Simulation summary

According to LDA (VWN), Li2V2Os2SnPb (P-4m2) (remark: doubtful: it includes the strain energy of another functional's geometry) has an excess enthalpy over a mechanical mixture of F-43m LiVOsSn and F-43m LiVOsPb of 0.056 meV atom⁻¹.